DFT results

DFT-r2SCAN run on YCu2Si2 (#129) finished: ΔEf = -0.6 eV/atom